DFT results

At the r2SCAN+rVV10 level, Na$_{2}$Tl$_{2}$OBr$_{2}$ [I4/mmm] shows an electron mass (in the ab plane) of 0.43 m_e and an electron mass (along c) of 1.3 m_e.

At the r2SCAN+rVV10 level, Ba2Bi2O2S3 [C2/m] shows an electron mass (along b) of 0.17 m_e, an electron mass (at 11° from [101]) of 2.2 m_e and an electron mass (at 12° from [10−1]) of 5.6 m_e.

At the r2SCAN level, Rb$_{2}$ZnGe$_{2}$O$_{6}$ [C222$_{1}$] shows an electron mass (along c) of 0.39 m_e, an electron mass (along b) of 0.41 m_e and an electron mass (along a) of 0.42 m_e.

At the r2SCAN+rVV10 level, Cs$_{3}$LiTh$_{2}$S$_{6}$ [C2/m] shows an electron mass (at 13° from a) of 0.60 m_e, an electron mass (along b) of 0.75 m_e and an electron mass (at 13° from the normal to the ab plane) of 0.84 m_e.